First-principles data

Compound	Symmetry	Theory	Remark	Magnetic moment [μB per atom]
cubic GaTcRu₂	Fm-3m, No. 225	r²SCAN	-	0.00
CdInPSe	Pmn21	r2SCAN+rVV10	-	0.00
ZnScGaO$_{4}$	P2/m	r²SCAN	-	0.00
MgCd2Se3	Cmc21	r²SCAN	-	0.00
Tm$_{2}$Ta$_{3}$Si$_{4}$	P2$_{1}$/c	r²SCAN	4f moments left out	0.00
Li$_{2}$PbGeS$_{4}$	I$\bar{4}$2m	HSE	-	0.00
CuMg$_{2}$AlSe$_{4}$	Pmn2$_{1}$	r²SCAN	-	0.00
RuZn$_{3}$	I4/mmm	r²SCAN	-	0.00
LiBC$_{4}$N$_{4}$	P$\bar{4}$3m	r²SCAN	-	0.00
Cu2InAlTe4	I-4	HSE	-	0.00
Y6RuSe5	C2/m	HSE	-	0.17
Mg2CdZnSe4	I-4	r²SCAN	-	0.00